- adsorbate-free W(110), recoil ejection of W from the surface, topmost W, 10-fold coordinated to W atoms of the surface, recoiling along the outward normal with an initial 11.18 eV, lateral cell area 0.85 nm², 0 K, single MD trajectory: r2SCAN molecular dynamics maximum attractive force on the departing W atom 3.94 eV/Å, height of the W atom above its initial position when the force peaks 1.61 Å, polar emission angle as the W comes clear of the surface 0 °, surface-parallel component of the W kinetic energy at escape 0.00 eV, total kinetic energy of the slab atoms at the moment the W comes clear 0.26 eV, maximum atomic displacement in the slab as the W atom clears the surface 0.14 Å